Simulation summary

otherwise hydrogen-terminated Si(110) surface, band of the Si-H stretch of SiH bonded to three Si (2 modes per cell) at the reacting site before the step SiH3* → SiH* + H2(g) (at two bonded surface atoms (Ge-SiH3 and Ge-H)), 1.3 nm² cell
functional: DFT (PBEsol)
intensity-weighted centroid of the harmonic frequencies: 2084 cm⁻¹

amorphous SiO2 with 4.1 OH per nm², band of the Si-O stretch of O bonded to Hf and Si (the lower in wavenumber of 2 such; one mode per cell) at the reacting site after the step O-H* + O-Hf(NEtMe)3* → (O)2Hf(NEtMe)2* + HNEtMe (earlier: Hf(NEtMe)4 binds at O-H and loses NEtMe as HNEtMe), 1.5 nm² cell
functional: rev-vdW-DF2
remark: such values missed their lab check in r2SCAN+rVV10; one small patch, and a learned potential made the glass; the product may have lower forms
harmonic normal-mode frequency: 937 cm⁻¹